Formula  Symmetry  Theory  Result  observed
Ni11Ru11Al20Te2  P-4m2  DFT-r2SCAN  calculated density 7.06 g/cm³; decomposition energy (negative if stable) 42 meV per atom; Fermi-level density of states 0.28 per eV per atom  -
LaNi2Zn3  Pnma  DFT-r2SCAN  calculated density 7.51 g/cm³; decomposition energy (negative if stable) 66 meV per atom; E_coh 3.24 eV per atom; Fermi-level density of states 0.64 per eV per atom  -
CsLaThTiO6  P4/nmm  DFT-r2SCAN  calculated density 6.74 g/cm³; decomposition energy (negative if stable) 44 meV per atom; E_coh 6.70 eV per atom  -
Mg4NbRh4Al  Cmmm  DFT-r2SCAN  calculated density 6.52 g/cm³; decomposition energy (negative if stable) 5 meV per atom; E_coh 4.49 eV per atom; Fermi-level density of states 0.32 per eV per atom  -
CsSc2Hf2N5  R-3m  DFT-r2SCAN  calculated density 7.90 g/cm³; decomposition energy (negative if stable) 20 meV per atom; E_coh 6.29 eV per atom  -
AlTa4S8  R3m  DFT-r2SCAN  calculated density 6.71 g/cm³; decomposition energy (negative if stable) 39 meV per atom; E_coh 5.73 eV per atom  -
LaTeI  Pnma  r²SCAN+rVV10  calculated density 5.64 g/cm³; decomposition energy (negative if stable) 32 meV per atom; E_coh 4.53 eV per atom  -
Ni3In2Si2  P21/m  DFT-r2SCAN  calculated density 7.25 g/cm³; E_coh 4.32 eV per atom; Fermi-level density of states 0.26 per eV per atom  -
CsPd14AgBS2  P3  DFT-r2SCAN  calculated density 8.71 g/cm³; decomposition energy (negative if stable) 79 meV per atom; E_coh 4.06 eV per atom; Fermi-level density of states 0.83 per eV per atom  -
CuZnTaTe4  I222  r²SCAN+rVV10  calculated density 6.46 g/cm³; decomposition energy (negative if stable) 80 meV per atom; E_coh 3.77 eV per atom  -
LaMgNTe  P4/nmm  r²SCAN+rVV10  calculated density 5.22 g/cm³; decomposition energy (negative if stable) 405 meV per atom; E_coh 4.44 eV per atom; Fermi-level density of states 0.30 per eV per atom  -
Sr2Ca5Cd2Se3S6  P-3m1  r²SCAN+rVV10  calculated density 3.95 g/cm³; decomposition energy (negative if stable) 33 meV per atom; E_coh 4.51 eV per atom  -
half-Heusler SmPtSb  -  DFT-r2SCAN  calculated density 10.48 g/cm³; decomposition energy (negative if stable) -144 meV per atom  -
Cs3BiSe4  P212121  r²SCAN+rVV10  calculated density 4.75 g/cm³; decomposition energy (negative if stable) 41 meV per atom; E_coh 2.97 eV per atom  -
NaSc3Ga4Hf2N10  P3m1  DFT-r2SCAN  calculated density 6.59 g/cm³; decomposition energy (negative if stable) 26 meV per atom; E_coh 5.65 eV per atom; Fermi-level density of states 0.05 per eV per atom  -
W2Tc2O13  P-1  r²SCAN+rVV10  calculated density 6.05 g/cm³; decomposition energy (negative if stable) 83 meV per atom; E_coh 5.70 eV per atom  -
Ta3WS8  Pma2  r²SCAN+rVV10  calculated density 6.99 g/cm³; decomposition energy (negative if stable) 47 meV per atom; E_coh 5.92 eV per atom; Fermi-level density of states 0.24 per eV per atom  -
ZrPdP2  P4/nmm  DFT-r2SCAN  calculated density 6.74 g/cm³; decomposition energy (negative if stable) 135 meV per atom; E_coh 5.04 eV per atom; Fermi-level density of states 0.61 per eV per atom  -
La3Cu3Sb4  I-43d  r²SCAN+rVV10  calculated density 7.61 g/cm³; decomposition energy (negative if stable) -16 meV per atom; E_coh 4.57 eV per atom  -
lanthanum oxide  Pbcn  DFT-r2SCAN  calculated density 6.27 g/cm³; decomposition energy (negative if stable) 56 meV per atom; E_coh 6.90 eV per atom  La2O3 (P-3m1): cohesive energy 7.052 eV per atom (heats of formation); La2O3 (hexagonal, P-3m1): density 6.51 g/cm³ (X-ray)
indium monotelluride  P63/mmc  DFT-r2SCAN  calculated density 5.37 g/cm³; decomposition energy (negative if stable) -53 meV per atom; E_coh 2.81 eV per atom  InTe (tetragonal, I4/mcm): density 6.29 g/cm³
Sr2Ti2Sb2OF2  I4/mmm  DFT-r2SCAN  calculated density 5.31 g/cm³; decomposition energy (negative if stable) -49 meV per atom; E_coh 5.00 eV per atom; Fermi-level density of states 0.02 per eV per atom  -
KSn30TcSe32  P1  r²SCAN+rVV10  calculated density 5.97 g/cm³; decomposition energy (negative if stable) 38 meV per atom; E_coh 3.56 eV per atom; Fermi-level density of states 0.00 per eV per atom  -
Ca10VO4(PO4)5F2  Pm  DFT-r2SCAN  calculated density 3.22 g/cm³; decomposition energy (negative if stable) 2 meV per atom; E_coh 5.92 eV per atom  -